DFT results

crystal, system, functional, remark, length of the shortest adsorbate-to-surface Cl-Ga bond [Å], length of the shortest adsorbate-to-surface Si-O bond [Å], shortest donor-H-to-acceptor distance in O-H···Cl hydrogen bonds from the surface [Å], largest change in Si–Cl bond distance upon adsorption [Å]
SiCl4 on hydroxylated β-Ga2O3(010) with 5.8 μ1-OH and 5.8 bridging OH per nm², "molecular adsorption, coverage 0.73 nm⁻²", r2SCAN+rVV10, "at best metastable, as a reacted form is lower in r2SCAN+rVV10; a bond of the surface opens", 2.44, 1.75, 2.00, 0.308